Calculations on Ba2BiMnS5 (Cmc21, orthorhombic) with r2SCAN+rVV10 yield a quadrupole coupling size (Mn) of 68.0 MHz and a highest NQR line (Mn) of 20.3 MHz.
Calculations on GeSbSe (Pnna, orthorhombic) with r2SCAN+rVV10 yield an elastic constant (C11) of 53.8 GPa, an elastic constant (C12) of 33.2 GPa, an elastic constant (C13) of 13.5 GPa, an elastic constant (C22) of 59.4 GPa, an elastic constant (C23) of 14.0 GPa and an elastic constant (C33) of 21.5 GPa.